| formula | symmetry | functional | remark | formation energy referenced to the Fd3̄m phases of Mg₂NF and Mg₂NH [meV atom⁻¹] |
|---|---|---|---|---|
| Mg₈N₄HF₃ | No. 166 | optB88-vdW | doubtful: it includes the strain energy of another functional's geometry | 2.234 |